compound, theory, cell volume per atom [Å^3/atom]
NiAs-type barium monoxide, DFT-HSE06, 20.4